At the hybrid DFT (HSE06) level, Li4PdGeO6 (space group C2) shows a calculated least direct gap of 3.95 eV and a calculated band gap with spin-orbit coupling of 3.71 eV. According to DFT (r2SCAN), In2 Mg1 Pd4 Y1 (space group #166) has a shear modulus of 35.1 GPa, a Young's modulus of 95.6 GPa, a Poisson ratio of 0.36, a density of 8.88 g/cm³, a hydrostatic bulk modulus of 114 GPa and a universal anisotropy index of 1.0.